{"formula": "orthorhombic TiRu3P2", "sg": "Pmc21", "case": "(110) surface, slab thickness = 9.8 Å", "xc": "r2SCAN", "mean distance to the nearest neighbour [Å]": 2.320, "distance between the film's outermost nuclei [Å]": 8.352, "shortest distance between two atoms [Å]": 2.200}
{"formula": "tetragonal Pd2Ge", "sg": "I4/mmm", "case": "(100) surface, slab thickness = 13.9 Å", "xc": "r2SCAN", "mean distance to the nearest neighbour [Å]": 2.497, "distance between the film's outermost nuclei [Å]": 12.12, "shortest distance between two atoms [Å]": 2.451}